DFT results

| compound | space group | system | functional | remark | result | experiment |
|---|---|---|---|---|---|---|
| MoNb3Se2Te6 | P3m1 | -0.5% uniaxial deformation along [1-100] | r2SCAN+rVV10 | - | volume 26 Å³ per atom | - |
| Mg2Pb4Se5Te | P-3m1 | +2.4% (11-20) biaxial strain, out-of-plane dimension fixed | DFT-HSE06 | - | mean nearest-neighbor separation 3.000 angstrom; shortest bond length from Se to its first coordination sphere 2.838 angstrom; first-shell Se bond distance (max.) 3.153 angstrom | - |
| HgBi2O4 (mercury bismuth oxide) | C2/m | - | DFT (LDA) | - | computed lowest direct bandgap 2.137 eV | - |
| Sn2MgO3 (tin magnesium oxide) | Pmn21 | (001) plane strained biaxially by +1% | PET-OMAD-S (machine-learned potential) | - | energy relative to the unstrained structure 0.907 meV/atom; avg. in-plane stress (+ = tension) 0.582 GPa | - |
| IrBiO4 (iridium bismuth oxide) | C2/c | - | optB88-vdW | doubtful: it includes the strain energy of another functional's geometry | enthalpy of formation -1.2 eV/atom | - |
| Sr3CaAg8 | C2 | at 0.5 GPa | DFT-PBEsol | - | mean density of states in a window of roughly ±0.4 eV centred on E_F 0.388 states/eV per atom | - |
| SnBa2GeO6 | P4/mmm | +2.4% (001) biaxial strain, out-of-plane dimension fixed | MACE-MPA-0 (machine-learned potential) | - | energy relative to the unstrained structure 14.20 meV/atom; avg. in-plane stress (+ = tension) 6.476 GPa | - |
| Ti2NbSb (titanium niobium antimonide) | P4/mmm | - | DFT (LDA) | doubtful: it includes the strain energy of another functional's geometry | enthalpy of formation -0.4 eV/atom | - |
| La6In2AlGe (lanthanum indium aluminum germanide) | F222 | - | DFT-HSE06 | - | mean density of states in a window of roughly ±0.2 eV centred on E_F 0.598 states/eV per atom | - |
| Sc3InO (scandium indium oxide) | Pm-3m | +1% uniaxial deformation along [111] | DFT-HSE06 | - | computed band gap E_g 0.0 eV | - |
| B-Ta2O5 | - | - | G0W0+BSE | - | lowest direct exciton binding energy 0.610 eV; lowest optically allowed excitonic transition energy 4.240 eV; refractive index at 589 nm including excitonic effects 2.346 | Ta2O5 (phase not stated): refractive index 2.28 (at 400 nm) |
| Li2HfF6 | P-31m | - | DFT-PBEsol | - | shear modulus (VRH average) 37.57 GPa; Young's modulus (Voigt–Reuss–Hill average) 93.37 GPa; single-crystal elastic constant C11 99.33 GPa; single-crystal elastic constant C12 30.12 GPa; single-crystal elastic constant C13 43.01 GPa | - |
| Ga2CuIr2CrTi2 | P-4m2 | P-4m2 ordered phase, 33% dissimilar pairs | DFT-r2SCAN | - | unit cell dimension a 4.163 angstrom; c 6.375 angstrom; density 11.05 g/cm^3; mean nearest-neighbor separation 2.580 angstrom | - |
| Zr4Ti4ZnAg3 intermetallic | I4mm | - | SevenNet-l3i5 (machine-learned potential) | without LO-TO splitting | highest-frequency Γ mode without LO–TO splitting 205 cm⁻¹ | - |
| In3Ga3Al4P6Bi4 | Cm | - | PET-OMat-S (machine-learned potential) | without LO-TO splitting | highest-frequency Γ mode without LO–TO splitting 406 cm⁻¹ | - |
| Sc2Ni9Ga intermetallic | P4/mmm | - | SCAN+rVV10 | - | net magnetic moment μ 0.2 Bohr magnetons per atom | - |
| Ti2Cu7 intermetallic | Fmmm | - | DFT-PBEsol | - | volume 12 Å³ per atom | - |
| NaLa2TaO6 | P21/c | +0.8% biaxial strain in the (100) plane | DFT-r2SCAN | doubtful | harmonic average of the effective mass of holes over crystal directions 3.185 mₑ | - |
| Cd2MgCaBa2N2As2 | Cm | - | DFT (LDA) | doubtful: it includes the strain energy of another functional's geometry | enthalpy of formation -0.9 eV/atom | - |
| MgCdZn4S6 (magnesium cadmium zinc sulfide) | P3m1 | - | DFT-HSE06 | - | volume 21 Å³ per atom | - |
| NdCuSn3 intermetallic | I4mm | - | DFT-HSE06 | not the ground state | computed band gap E_g 0.0 eV | - |
| La6SnPb2 intermetallic | Amm2 | - | DFT-r2SCAN | - | computed band gap E_g 0.0 eV | - |
| ZnLaPO | R-3m | - | MACE-MPA-0 (machine-learned potential) | - | enthalpy of formation -2.0 eV/atom | - |
| InGeTe3 | P-31m | (0001) plane strained biaxially by +0.5% | r2SCAN+rVV10 | - | strain perpendicular to the (0001) plane -0.419 % | - |